DFT results

| crystal | space group | case | method | result |
|---|---|---|---|---|
| Ti12InSn3 | Pmmm | - | HSE12 | density of states within about 0.4 eV of the Fermi level 1.037 states/eV per atom |
| Rb2KOCl | Cmcm | (100) surface, 4.1 Å film | HSE06 | mean distance to the nearest neighbour 2.657 Å; distance between the film's outermost nuclei 3.388 Å; shortest distance between two atoms 2.465 Å |